{"compound": "scheelite-type sodium pertechnetate", "method": "DFT-r2SCAN", "electron Frohlich coupling": 6.47, "hole Frohlich coupling": 7.61, "mean longitudinal polar phonon [meV]": 38}